La2ZrS5 (space group Pnma) by r²SCAN + SOC → b-axis Seebeck coefficient αb (undoped, T = 600 K) 85 uV/K, undoped c-axis Seebeck coefficient at 600 K 273 uV/K
KHgSb (space group P63/mmc) by r²SCAN + SOC (remark: The undoped crystal's own electrons and holes change the coefficient by 10 μV/K or more up to 10¹⁸ per cm³ at 300 K, up to 10²⁰ at 600 K and up to 10²⁰ at 900 K, and the second set's often at heavier doping and lower temperature too. Those values, of which some even have their sign reversed, hang on the gap, and on giving electrons and holes the same relaxation time. r2SCAN usually makes a gap too narrow. HSE06 gives these bands a gap of 0.29 eV) → undoped c-axis Seebeck coefficient at 600 K -1 uV/K, undoped c-axis Seebeck coefficient at 900 K 33 uV/K
Hf2Ru3Sb2 (space group R3m) by HSE06 + SOC → intrinsic Seebeck coefficient along the a axis at 600 K 718 uV/K, intrinsic Seebeck coefficient along the a axis at 900 K 519 uV/K, undoped c-axis Seebeck coefficient at 600 K 651 uV/K, undoped c-axis Seebeck coefficient at 900 K 450 uV/K
BaCuSF (space group P4/nmm) by r²SCAN + SOC → S (undoped, 900 K) -580 uV/K
ordered BaTe0.5Se2.5 (space group Cm) by r²SCAN + SOC (remark: The undoped crystal's own electrons and holes change the coefficient by 10 μV/K or more up to 10¹⁸ per cm³ at 600 K and up to 10¹⁹ at 900 K, and the second set's often at heavier doping and lower temperature too. Those values, of which some even have their sign reversed, hang on the gap, and on giving electrons and holes the same relaxation time. r2SCAN usually makes a gap too narrow. HSE06 gives these bands a gap of 0.99 eV) → S (undoped, 300 K) 28 uV/K
La3Si3Cl2 (space group C2/m) by HSE06 + SOC → S (undoped, second-best conducting axis, 600 K) 31 uV/K, S (undoped, second-best conducting axis, 900 K) 15 uV/K
AgCuGa2O4 (space group P-6m2) by r²SCAN + SOC (remark: The undoped crystal's own electrons and holes change the coefficient by 10 μV/K or more up to 10¹⁹ per cm³ at 600 K and up to 10²⁰ at 900 K, and the second set's often at heavier doping and lower temperature too. Those values, of which some even have their sign reversed, hang on the gap, and on giving electrons and holes the same relaxation time. r2SCAN usually makes a gap too narrow. HSE06 gives these bands a gap of 1.64 eV) → S (undoped, 300 K) -695 uV/K
ScSnSe3 (space group Cmc21) by r²SCAN + SOC (remark: The undoped crystal's own electrons and holes change the coefficient by 10 μV/K or more up to 10²¹ per cm³ at 300 K, up to 10²¹ at 600 K and up to 10²¹ at 900 K, and the second set's often at heavier doping and lower temperature too. Those values, of which some even have their sign reversed, hang on the overlap, and on giving electrons and holes the same relaxation time. r2SCAN can close a real gap. HSE06 gives these bands no gap) → intrinsic Seebeck coefficient along the a axis at 900 K 4 uV/K
K2PtAs2 (space group Cmcm) by r²SCAN + SOC (remark: The undoped crystal's own electrons and holes change the coefficient by 10 μV/K or more up to 10¹⁸ per cm³ at 300 K, up to 10²⁰ at 600 K and up to 10²⁰ at 900 K, and the second set's often at heavier doping and lower temperature too. Those values, of which some even have their sign reversed, hang on the gap, and on giving electrons and holes the same relaxation time. r2SCAN usually makes a gap too narrow) → intrinsic Seebeck coefficient along the a axis at room temperature -774 uV/K, b-axis Seebeck coefficient αb (undoped, T = 300 K) -10 uV/K
Bi2TeSe2 (space group R3m) by r²SCAN + SOC (remark: The undoped crystal's own electrons and holes change the coefficient by 10 μV/K or more up to 10¹⁸ per cm³ at 300 K, up to 10¹⁹ at 600 K and up to 10²⁰ at 900 K, and the second set's often at heavier doping and lower temperature too. Those values, of which some even have their sign reversed, hang on the gap, and on giving electrons and holes the same relaxation time. r2SCAN usually makes a gap too narrow. HSE06 gives these bands a gap of 0.05 eV) → intrinsic Seebeck coefficient along the a axis at 600 K -24 uV/K
Cu2CdGeSe2S2 (space group Fmm2) by HSE06 + SOC → intrinsic Seebeck coefficient along the a axis at 600 K -515 uV/K, intrinsic Seebeck coefficient along the a axis at 900 K -337 uV/K, b-axis Seebeck coefficient αb (undoped, T = 600 K) -804 uV/K, b-axis Seebeck coefficient αb (undoped, T = 900 K) -507 uV/K, undoped c-axis Seebeck coefficient at 600 K -703 uV/K, undoped c-axis Seebeck coefficient at 900 K -463 uV/K
BeP2 (space group P21/c) by r²SCAN + SOC → Seebeck coefficient S of the undoped material in its most conductive direction at 900 K -4 uV/K
Ca3W2N6 (space group I4/mmm) by r²SCAN + SOC (remark: The undoped crystal's own electrons and holes change the coefficient by 10 μV/K or more up to 10²¹ per cm³ at 300 K, up to 10²¹ at 600 K and up to 10²¹ at 900 K, and the second set's often at heavier doping and lower temperature too. Those values hang on the overlap, and on giving electrons and holes the same relaxation time. r2SCAN can close a real gap. HSE06 gives these bands no gap) → undoped c-axis Seebeck coefficient at room temperature -7 uV/K, undoped c-axis Seebeck coefficient at 600 K -15 uV/K
SrCuScS3 (space group Cmcm) by HSE06 + SOC → intrinsic Seebeck coefficient along the a axis at 900 K -305 uV/K, b-axis Seebeck coefficient αb (undoped, T = 900 K) -496 uV/K, undoped c-axis Seebeck coefficient at 900 K 294 uV/K
Ag2GeO3 (space group P212121) by r²SCAN + SOC (remark: The undoped crystal's own electrons and holes change the coefficient by 10 μV/K or more up to 10¹⁹ per cm³ at 600 K and up to 10²⁰ at 900 K, and the second set's often at heavier doping and lower temperature too. Those values, of which some even have their sign reversed, hang on the gap, and on giving electrons and holes the same relaxation time. r2SCAN usually makes a gap too narrow. HSE06 gives these bands a gap of 1.29 eV) → b-axis Seebeck coefficient αb (undoped, T = 300 K) -149 uV/K
Ba3Sb2O (space group Pbam) by r²SCAN + SOC (remark: The undoped crystal's own electrons and holes change the coefficient by 10 μV/K or more up to 10¹⁸ per cm³ at 600 K and up to 10¹⁹ at 900 K, and the second set's often at heavier doping and lower temperature too. Those values, of which some even have their sign reversed, hang on the gap, and on giving electrons and holes the same relaxation time. r2SCAN usually makes a gap too narrow. HSE06 gives these bands a gap of 0.90 eV) → S (undoped, 900 K) -84 uV/K
SnWO4 (space group Pnna) by HSE06 + SOC → S (undoped, 900 K) -340 uV/K
Bi2Sb2Te3Se3 (space group R3m) by r²SCAN + SOC (remark: The undoped crystal's own electrons and holes change the coefficient by 10 μV/K or more up to 10¹⁹ per cm³ at 300 K, up to 10²⁰ at 600 K and up to 10²⁰ at 900 K, and the second set's often at heavier doping and lower temperature too. Those values hang on the gap, and on giving electrons and holes the same relaxation time. r2SCAN usually makes a gap too narrow. HSE06 gives these bands a gap of 0.06 eV) → intrinsic Seebeck coefficient along the a axis at room temperature 6 uV/K, intrinsic Seebeck coefficient along the a axis at 600 K 20 uV/K, intrinsic Seebeck coefficient along the a axis at 900 K 4 uV/K, undoped c-axis Seebeck coefficient at room temperature 195 uV/K, undoped c-axis Seebeck coefficient at 600 K 237 uV/K, undoped c-axis Seebeck coefficient at 900 K 229 uV/K
TiFeCoGa (space group F-43m) by HSE06 + SOC → S (undoped, 600 K) 335 uV/K, S (undoped, 900 K) 259 uV/K
RbCuPdSe5 (space group P21/m) by r²SCAN + SOC (remark: The undoped crystal's own electrons and holes change the coefficient by 10 μV/K or more up to 10¹⁸ per cm³ at 900 K, and the second set's often at heavier doping and lower temperature too. Those values hang on the gap, and on giving electrons and holes the same relaxation time. r2SCAN usually makes a gap too narrow) → S (undoped, 600 K) -35 uV/K, S (undoped, 900 K) -76 uV/K
Ca4SbPO (space group I4mm) by r²SCAN + SOC → S (undoped, 600 K) -324 uV/K
Ba2OTe (space group P4/nmm) by r²SCAN + SOC → intrinsic Seebeck coefficient along the a axis at 900 K -739 uV/K, undoped c-axis Seebeck coefficient at 900 K 318 uV/K
InTaO3 (space group C2/m) by r²SCAN + SOC → S (undoped, 900 K) -504 uV/K
BaLaCuS3 (space group Pnma) by r²SCAN + SOC (remark: The undoped crystal's own electrons and holes change the coefficient by 10 μV/K or more up to 10¹⁸ per cm³ at 900 K, and the second set's often at heavier doping and lower temperature too. Those values hang on the gap, and on giving electrons and holes the same relaxation time. r2SCAN usually makes a gap too narrow) → S (undoped, 600 K) -737 uV/K